Simulation summary

Bi4Te3S3 (#160) by HSE06 with spin–orbit coupling -> undoped conductivity over relaxation time (300 K) 0.46 ×10¹⁸ per Ω m s, undoped conductivity over relaxation time (600 K) 1.3 ×10¹⁸ per Ω m s, undoped conductivity over relaxation time (900 K) 2.2 ×10¹⁸ per Ω m s